DFT results

a free-standing (011) film of 5 cation layers cut from polar orthorhombic (Pca21) ZrO2 (polar axis c, bare) was studied in r²SCAN+rVV10 (remark: not checked against measurements; it may have no barrier to the lower form; only metastable), where its vertical distance from cation layer 1 to cation layer 2, counted from the surface with positive bound charge equals 1.392 angstrom, its vertical distance from cation layer 2 to cation layer 3, counted from the surface with positive bound charge equals 1.979 angstrom, its vertical distance from cation layer 3 to cation layer 4, counted from the surface with positive bound charge equals 1.884 angstrom and its vertical distance from cation layer 4 to cation layer 5, counted from the surface with positive bound charge equals 1.552 angstrom.
Within ωB97M-V//ωB97X-D3(BJ), loss of neutral SiH3 from Ir(SiH3)(CO)4⁻ to form Ir(CO)4⁻ in the gas phase (remark: not checked against measurements) is found to have a ΔE of dissociation at 0 K of 1.08 eV.
Within one-shot HSE06 on r²SCAN+rVV10 orbitals and geometries, a substrate-free film comprising 5 (111) cation planes of the cubic HfO2 crystal (P-43m) (at -4.5% biaxial strain, bare, held to its symmetry) (remark: not checked against measurements; keeps its phase only while its symmetry is held) is found to have a specific surface energy (mean of both faces, relative to the equally strained crystal) of 0.70 J m-2 and an excess energy over the strain-free bulk monoclinic polymorph (P21/c) of 462.0 meV per cation.
Within DFT-HSE06, a B-on-Si substitution neighboring a F-on-O substitution in low quartz (silica) (charge -1, spin 1/2, about C1 symmetry, nucleus: O with 2 Si at 1.61 Å, 3.91 Å from the atom with the most spin) (remark: this charge is never the stable one) is found to have a net p-electron spin within the atom's projector augmented-wave sphere of 0.002 electrons.